Relaxed structures from a DFT study of these cases:
- the etch step (*Si)(*SiH)SiBr2 + Br2(g) → (*Si)SiBr3 + *SiHBr (Br2 breaking the Si-Si chain bond; once the site has reacted with 1 HBr) on Si(110), with one H on each top Si atom
- the etch step Br2(g) → Br (held as an anion, near the surface but with no covalent bond to it) + Br (on the site's own Si and its neighbour Si), with the surface's Si-Si (the named bond) parted (the first reaction of Br2 near the Si-Si chain bond of (*Si)(*SiH)SiBr2; once the site has reacted with 1 HBr) on Si(110), with one H on each top Si atom

They can include metastable forms, forms that only their symmetry keeps from distorting, and reference structures, such as a clean host or a free molecule. Many lattices were held, and may come from another functional. Learned potentials proposed many of the starting structures, and made any amorphous part.

A slab (4 Br, 24 H and 60 Si atoms), relaxed in r2SCAN+rVV10 with the first 24 atoms held:
88
Lattice="11.531 0 0 0 10.8715 0 0 0 25" pbc="T T F"
H 0 0.874 6
H 3.844 0.874 6
H 7.687 0.874 6
H 1.922 3.203 6
H 5.766 3.203 6
H 9.609 3.203 6
H 0 6.309 6
H 3.844 6.309 6
H 7.687 6.309 6
H 1.922 8.639 6
H 5.766 8.639 6
H 9.609 8.639 6
Si 0 0 7.214
Si 3.844 0 7.214
Si 7.687 0 7.214
Si 1.922 4.077 7.214
Si 5.766 4.077 7.214
Si 9.609 4.077 7.214
Si 0 5.436 7.214
Si 3.844 5.436 7.214
Si 7.687 5.436 7.214
Si 1.922 9.513 7.214
Si 5.766 9.513 7.214
Si 9.609 9.513 7.214
Si 0.011 1.371 9.103
Si 3.861 1.358 9.14
Si 7.661 1.358 9.134
Si 1.937 2.709 9.115
Si 9.598 2.692 9.099
Si 0.004 6.808 9.104
Si 3.856 6.776 9.144
Si 7.669 6.793 9.123
Si 1.943 8.151 9.12
Si 5.756 8.16 9.132
Si 9.597 8.158 9.125
Si 5.762 2.739 9.185
Si 0.032 0.01 10.998
Si 1.944 4.068 11.021
Si 9.6 4.062 10.985
Si 0.001 5.395 10.967
Si 7.687 5.41 11.027
Si 1.95 9.529 11.021
Si 9.604 9.592 10.995
Si 3.866 0.017 11.077
Si 7.64 0.024 11.072
Si 3.836 5.446 11.094
Si 5.752 9.475 11.087
Si 5.744 4.077 11.181
Si 0.007 6.849 12.771
Si 0.014 1.373 12.898
Si 9.625 2.695 12.879
Si 7.749 6.856 12.854
Si 1.952 8.108 12.868
Si 9.646 8.215 12.857
Si 7.682 1.362 13.043
Si 1.938 2.74 12.958
Si 5.705 8.02 12.958
Si 3.806 1.307 13.08
Si 3.788 6.629 13.113
Si 5.714 2.69 13.187
H 6.916 4.642 14.629
Si 9.861 4.062 14.727
Si 0.043 5.581 14.679
Si 8.128 5.555 14.733
Si 11.497 0.026 14.791
Si 1.776 9.442 14.776
Si 5.754 9.406 14.82
Si 9.633 9.489 14.811
Si 1.779 4.048 14.9
Si 3.764 10.626 14.862
Si 7.672 10.743 14.858
Si 3.06 5.847 15.507
Si 5.783 3.576 15.554
H 2.669 7.261 15.553
H 11.438 6.42 15.903
H 0.003 0.857 16.031
H 1.337 3.204 16.036
H 10.036 3.278 15.973
H 8.051 6.314 16.008
H 9.698 8.595 16.005
H 7.668 0.618 16.141
H 5.8 8.618 16.087
H 1.603 8.724 16.071
H 3.711 0.344 16.211
Br 5.28 5.839 16.309
Br 4.142 2.706 16.806
Br 7.424 3.173 17.017
Br 2.245 5.678 17.799

A slab (4 Br, 24 H and 60 Si atoms), relaxed in r2SCAN+rVV10 with the first 24 atoms held:
88
Lattice="11.531 0 0 0 10.8715 0 0 0 27.5" pbc="T T F"
H 0 0.874 6
H 3.844 0.874 6
H 7.687 0.874 6
H 1.922 3.203 6
H 5.766 3.203 6
H 9.609 3.203 6
H 0 6.309 6
H 3.844 6.309 6
H 7.687 6.309 6
H 1.922 8.639 6
H 5.766 8.639 6
H 9.609 8.639 6
Si 0 0 7.214
Si 3.844 0 7.214
Si 7.687 0 7.214
Si 1.922 4.077 7.214
Si 5.766 4.077 7.214
Si 9.609 4.077 7.214
Si 0 5.436 7.214
Si 3.844 5.436 7.214
Si 7.687 5.436 7.214
Si 1.922 9.513 7.214
Si 5.766 9.513 7.214
Si 9.609 9.513 7.214
Si 0.017 1.372 9.111
Si 3.856 1.368 9.128
Si 7.671 1.371 9.126
Si 1.936 2.719 9.115
Si 9.609 2.701 9.11
Si 3.851 6.779 9.144
Si 7.673 6.783 9.122
Si 11.526 6.801 9.111
Si 1.929 8.145 9.12
Si 5.762 8.154 9.122
Si 9.593 8.157 9.124
Si 5.765 2.741 9.185
Si 0.021 0.021 11.021
Si 3.843 0.017 11.046
Si 1.926 4.053 11.043
Si 9.607 4.05 11.018
Si 7.692 5.404 11.028
Si 11.527 5.404 10.99
Si 1.939 9.521 11.019
Si 5.755 9.523 11.029
Si 9.605 9.602 10.981
Si 7.655 0.047 11.063
Si 3.848 5.406 11.071
Si 5.757 4.045 11.199
Si 7.792 6.891 12.816
Si 11.528 6.855 12.808
Si 1.948 8.116 12.892
Si 5.807 8.119 12.903
Si 9.666 8.258 12.857
Si 3.796 1.287 13.034
Si 11.512 1.342 12.964
Si 7.665 1.362 13.039
Si 1.897 2.697 12.967
Si 9.596 2.716 12.952
Si 3.883 6.758 12.986
Si 5.695 2.661 13.208
H 6.531 4.969 14.534
Si 11.496 5.576 14.715
Si 1.771 4.139 14.811
Si 9.664 4.157 14.794
Si 7.871 5.641 14.751
Si 1.877 9.394 14.827
Si 5.813 9.423 14.82
Si 9.64 9.492 14.846
Si 3.829 10.642 14.844
Si 0.024 10.829 14.862
Si 7.705 10.796 14.89
Si 3.737 5.425 14.952
Si 5.322 3.726 15.415
H 11.503 6.416 15.95
H 1.441 3.346 16.019
H 9.799 3.364 16.044
H 7.753 6.485 15.967
H 1.829 8.501 16.024
H 5.836 8.533 16.014
H 9.653 8.55 16.004
H 7.689 0.736 16.14
H 0.066 0.814 16.086
H 3.552 6.341 16.14
H 3.827 0.449 16.152
Br 7.03 3.582 16.91
Br 3.932 2.751 16.979
Br 5.017 6.602 17.896
Br 6.705 7.062 19.417

A slab (4 Br, 24 H and 60 Si atoms), relaxed in r2SCAN+rVV10 with the first 24 atoms held:
88
Lattice="11.531 0 0 0 10.8715 0 0 0 27.5" pbc="T T F"
H 0 0.874 6
H 3.844 0.874 6
H 7.687 0.874 6
H 1.922 3.203 6
H 5.766 3.203 6
H 9.609 3.203 6
H 0 6.309 6
H 3.844 6.309 6
H 7.687 6.309 6
H 1.922 8.639 6
H 5.766 8.639 6
H 9.609 8.639 6
Si 0 0 7.214
Si 3.844 0 7.214
Si 7.687 0 7.214
Si 1.922 4.077 7.214
Si 5.766 4.077 7.214
Si 9.609 4.077 7.214
Si 0 5.436 7.214
Si 3.844 5.436 7.214
Si 7.687 5.436 7.214
Si 1.922 9.513 7.214
Si 5.766 9.513 7.214
Si 9.609 9.513 7.214
Si 0.007 1.381 9.096
Si 3.862 1.363 9.14
Si 7.667 1.368 9.13
Si 1.939 2.712 9.117
Si 9.6 2.702 9.1
Si 0 6.8 9.111
Si 3.854 6.779 9.139
Si 7.669 6.78 9.126
Si 1.933 8.147 9.114
Si 5.764 8.153 9.12
Si 9.592 8.153 9.127
Si 5.762 2.744 9.198
Si 0.008 0.027 10.991
Si 9.602 4.058 10.997
Si 0.004 5.392 10.985
Si 7.685 5.401 11.035
Si 5.764 9.509 11.035
Si 1.931 9.561 10.982
Si 9.6 9.589 10.992
Si 3.864 0.019 11.07
Si 7.65 0.047 11.07
Si 1.934 4.036 11.051
Si 3.839 5.405 11.063
Si 5.749 4.047 11.231
Si 0.011 6.844 12.797
Si 7.783 6.854 12.849
Si 11.515 1.356 12.915
Si 9.608 2.71 12.906
Si 3.828 6.837 12.907
Si 5.809 8.112 12.917
Si 1.899 8.193 12.852
Si 9.663 8.226 12.865
Si 1.944 2.647 12.965
Si 3.819 1.21 13.12
Si 7.673 1.372 13.052
Si 5.68 2.654 13.261
H 6.733 4.756 14.639
Si 0.035 5.535 14.689
Si 11.526 0.013 14.815
Si 1.817 4.048 14.824
Si 9.773 4.102 14.754
Si 7.992 5.571 14.764
Si 1.797 9.415 14.831
Si 9.654 9.491 14.828
Si 5.843 9.368 14.857
Si 7.708 10.764 14.862
Si 3.245 5.866 14.959
Si 3.822 10.524 14.957
Si 5.573 3.543 15.694
H 2.517 6.886 15.739
H 0.013 6.343 15.942
H 0.015 0.876 16.033
H 9.956 3.301 15.99
H 7.917 6.371 16.011
H 6.075 8.449 15.995
H 1.518 8.55 16.002
H 9.696 8.575 16.006
H 7.704 0.651 16.138
H 1.526 3.34 16.091
H 3.801 0.375 16.23
Br 4.982 5.786 16.489
Br 7.334 3.208 17.033
Br 4.048 2.616 17.071
Br 3.898 8.308 17.717

A slab (4 Br, 24 H and 60 Si atoms), relaxed in r2SCAN+rVV10 with the first 24 atoms held:
88
Lattice="11.531 0 0 0 10.8715 0 0 0 27.5" pbc="T T F"
H 0 0.874 6
H 3.844 0.874 6
H 7.687 0.874 6
H 1.922 3.203 6
H 5.766 3.203 6
H 9.609 3.203 6
H 0 6.309 6
H 3.844 6.309 6
H 7.687 6.309 6
H 1.922 8.639 6
H 5.766 8.639 6
H 9.609 8.639 6
Si 0 0 7.214
Si 3.844 0 7.214
Si 7.687 0 7.214
Si 1.922 4.077 7.214
Si 5.766 4.077 7.214
Si 9.609 4.077 7.214
Si 0 5.436 7.214
Si 3.844 5.436 7.214
Si 7.687 5.436 7.214
Si 1.922 9.513 7.214
Si 5.766 9.513 7.214
Si 9.609 9.513 7.214
Si 0.019 1.373 9.108
Si 3.854 1.366 9.134
Si 7.67 1.369 9.125
Si 1.936 2.721 9.119
Si 9.608 2.697 9.106
Si 3.85 6.779 9.141
Si 7.673 6.786 9.117
Si 11.529 6.798 9.114
Si 1.93 8.147 9.121
Si 5.758 8.155 9.122
Si 9.597 8.155 9.124
Si 5.764 2.74 9.184
Si 0.024 0.025 11.019
Si 9.604 4.044 11.013
Si 7.691 5.4 11.013
Si 11.523 5.399 10.995
Si 1.939 9.523 11.023
Si 5.753 9.526 11.03
Si 9.61 9.603 10.979
Si 3.844 0.025 11.065
Si 7.656 0.042 11.058
Si 1.926 4.051 11.052
Si 3.847 5.405 11.065
Si 5.757 4.045 11.197
Si 11.512 6.844 12.818
Si 7.788 6.897 12.786
Si 9.594 2.704 12.945
Si 1.935 8.103 12.885
Si 5.798 8.114 12.895
Si 9.661 8.265 12.86
Si 7.664 1.35 13.037
Si 11.52 1.347 12.961
Si 1.903 2.705 12.988
Si 3.873 6.752 12.975
Si 3.806 1.294 13.067
Si 5.713 2.675 13.218
H 6.518 5.049 14.584
Si 11.48 5.562 14.73
Si 7.892 5.674 14.729
Si 9.642 4.143 14.785
Si 1.78 4.155 14.829
Si 1.858 9.377 14.817
Si 5.802 9.39 14.832
Si 9.63 9.502 14.854
Si 3.818 10.61 14.856
Si 0.02 10.831 14.855
Si 7.681 10.792 14.9
Si 3.721 5.479 14.97
Si 5.322 3.793 15.402
H 7.847 6.558 15.919
H 9.72 3.343 16.037
H 1.466 3.364 16.043
H 11.468 6.412 15.958
H 1.802 8.491 16.017
H 5.825 8.477 16.012
H 9.662 8.561 16.012
H 0.076 0.814 16.079
H 7.648 0.767 16.131
H 3.594 6.41 16.125
H 3.797 0.356 16.193
Br 3.984 2.687 16.905
Br 6.975 3.819 17.04
Br 5.764 6.317 18.298
Br 4.728 8.275 19.008

A slab (4 Br, 24 H and 60 Si atoms), relaxed in r2SCAN+rVV10 with the first 24 atoms held:
88
Lattice="11.531 0 0 0 10.8715 0 0 0 27.5" pbc="T T F"
H 0 0.874 6
H 3.844 0.874 6
H 7.687 0.874 6
H 1.922 3.203 6
H 5.766 3.203 6
H 9.609 3.203 6
H 0 6.309 6
H 3.844 6.309 6
H 7.687 6.309 6
H 1.922 8.639 6
H 5.766 8.639 6
H 9.609 8.639 6
Si 0 0 7.214
Si 3.844 0 7.214
Si 7.687 0 7.214
Si 1.922 4.077 7.214
Si 5.766 4.077 7.214
Si 9.609 4.077 7.214
Si 0 5.436 7.214
Si 3.844 5.436 7.214
Si 7.687 5.436 7.214
Si 1.922 9.513 7.214
Si 5.766 9.513 7.214
Si 9.609 9.513 7.214
Si 0.019 1.374 9.109
Si 3.856 1.367 9.132
Si 7.669 1.369 9.125
Si 1.937 2.721 9.12
Si 9.608 2.696 9.107
Si 3.85 6.778 9.144
Si 7.672 6.785 9.119
Si 11.528 6.8 9.108
Si 1.93 8.147 9.121
Si 5.758 8.155 9.123
Si 9.597 8.156 9.125
Si 5.764 2.742 9.184
Si 0.025 0.031 11.023
Si 9.602 4.041 11.016
Si 7.691 5.399 11.016
Si 11.523 5.392 10.98
Si 1.94 9.525 11.02
Si 5.752 9.525 11.032
Si 9.61 9.609 10.978
Si 3.843 0.025 11.061
Si 7.654 0.042 11.058
Si 1.929 4.05 11.054
Si 3.849 5.404 11.07
Si 5.757 4.041 11.199
Si 7.795 6.895 12.791
Si 11.517 6.864 12.78
Si 1.946 8.107 12.882
Si 5.803 8.107 12.896
Si 9.66 8.27 12.856
Si 7.661 1.345 13.04
Si 11.521 1.352 12.97
Si 1.904 2.715 12.999
Si 9.589 2.703 12.951
Si 3.877 6.746 12.986
Si 3.802 1.294 13.059
Si 5.709 2.668 13.217
H 6.509 5.032 14.534
Si 11.471 5.545 14.657
Si 7.867 5.665 14.733
Si 9.627 4.146 14.793
Si 1.783 4.167 14.848
Si 1.862 9.377 14.817
Si 5.803 9.39 14.828
Si 3.822 10.612 14.846
Si 9.639 9.495 14.857
Si 0.025 10.831 14.861
Si 7.688 10.784 14.902
Si 3.742 5.47 14.985
Si 5.314 3.758 15.407
H 11.41 6.492 15.849
H 7.795 6.547 15.923
H 1.809 8.483 16.011
H 5.81 8.492 16.022
H 9.68 8.55 16.014
H 0.079 0.809 16.087
H 7.655 0.753 16.135
H 1.417 3.385 16.051
H 9.752 3.365 16.052
H 3.814 0.358 16.184
H 3.668 6.389 16.158
Br 3.935 2.689 16.896
Br 6.956 3.778 16.988
Br 0.536 6.161 17.839
Br 1.21 6.048 20.076

A slab (4 Br, 24 H and 60 Si atoms), relaxed in r2SCAN+rVV10 with the first 24 atoms held:
88
Lattice="11.531 0 0 0 10.8715 0 0 0 27.5" pbc="T T F"
H 0 0.874 6
H 3.844 0.874 6
H 7.687 0.874 6
H 1.922 3.203 6
H 5.766 3.203 6
H 9.609 3.203 6
H 0 6.309 6
H 3.844 6.309 6
H 7.687 6.309 6
H 1.922 8.639 6
H 5.766 8.639 6
H 9.609 8.639 6
Si 0 0 7.214
Si 3.844 0 7.214
Si 7.687 0 7.214
Si 1.922 4.077 7.214
Si 5.766 4.077 7.214
Si 9.609 4.077 7.214
Si 0 5.436 7.214
Si 3.844 5.436 7.214
Si 7.687 5.436 7.214
Si 1.922 9.513 7.214
Si 5.766 9.513 7.214
Si 9.609 9.513 7.214
Si 0.018 1.373 9.109
Si 3.855 1.366 9.133
Si 7.67 1.37 9.125
Si 1.936 2.72 9.118
Si 9.608 2.697 9.107
Si 3.85 6.78 9.141
Si 7.672 6.785 9.118
Si 11.528 6.798 9.113
Si 1.929 8.147 9.121
Si 5.759 8.155 9.123
Si 9.597 8.155 9.124
Si 5.765 2.741 9.185
Si 0.022 0.026 11.02
Si 9.604 4.044 11.016
Si 7.691 5.401 11.017
Si 11.522 5.399 10.994
Si 1.938 9.523 11.023
Si 5.753 9.526 11.031
Si 9.608 9.603 10.978
Si 3.843 0.023 11.061
Si 7.656 0.043 11.058
Si 1.925 4.051 11.05
Si 3.848 5.402 11.063
Si 5.758 4.043 11.2
Si 11.513 6.847 12.814
Si 7.793 6.892 12.795
Si 1.936 8.104 12.886
Si 5.806 8.112 12.896
Si 9.661 8.264 12.858
Si 11.516 1.347 12.964
Si 7.663 1.353 13.035
Si 1.9 2.703 12.985
Si 9.592 2.71 12.952
Si 3.877 6.757 12.971
Si 3.803 1.293 13.059
Si 5.708 2.671 13.219
H 6.51 5.024 14.541
Si 11.475 5.57 14.727
Si 7.868 5.661 14.737
Si 1.765 4.153 14.827
Si 9.638 4.152 14.795
Si 1.864 9.378 14.819
Si 5.807 9.397 14.826
Si 3.822 10.614 14.848
Si 3.735 5.436 14.939
Si 9.631 9.5 14.851
Si 0.022 10.829 14.858
Si 7.687 10.795 14.896
Si 5.329 3.757 15.42
H 7.785 6.547 15.924
H 1.449 3.365 16.041
H 9.736 3.351 16.043
H 11.475 6.421 15.955
H 1.816 8.49 16.02
H 5.821 8.5 16.019
H 9.66 8.557 16.008
H 0.077 0.81 16.083
H 7.656 0.762 16.13
H 3.591 6.399 16.1
H 3.81 0.362 16.185
Br 3.951 2.688 16.91
Br 6.968 3.775 16.998
Br 4.417 6.686 18.107
Br 5.232 7.21 20.221
